Computed values

* Co₃GeAs₂ in Pnma: r2SCAN formation energy with respect to competing phases -3 meV per atom, electronic DOS g(EF) 0.29 per eV per atom